Calculated properties

formula; symmetry; method; reflectivity at 450 nm [%]; reflectivity at 550 nm [%]; reflectivity at 633 nm [%]; reflectivity at 650 nm [%]
Ni3Sn-type Ti3In; -; DFT (r2SCAN); 51; 49; 54; 54
orthorhombic TaNb4W3; Pmna; DFT (r2SCAN); 54; 56; 57; 58
orthorhombic ScCo2B6; Immm; DFT (r2SCAN); 45; 47; 51; 51
AgCu3Ni4O12; Im-3; r²SCAN+U; 31; 33; 38; 40
tetragonal TiNbV; P4/nmm; DFT (r2SCAN); 52; 55; 61; 61
Nb2V3W; R-3m; DFT (r2SCAN); 63; 63; 62; 62
tetragonal Sr2MgGa3Ge4; P-4m2; DFT (r2SCAN); 57; 52; 48; 48
monoclinic HfIn; C2/m; DFT (r2SCAN); 54; 55; 55; 55